We ran optB86b-vdW on rhombohedral ordered MgS$_{0.5}$Se$_{0.5}$ (R3m) and found that its theoretical widest band gap in the vicinity of the Fermi level is 2.772 eV and its theoretical HOMO-LUMO energy gap ΔE$_{HL}$ is 2.772 eV.

When TiO2 (Pnma) is calculated with B3LYP, the theoretical widest band gap in the vicinity of the Fermi level is 4.750 eV and the theoretical HOMO-LUMO energy gap ΔE$_{HL}$ is 4.750 eV. In the lab, TiO2 (phase not stated) shows a band gap of 3.1 eV (298 K).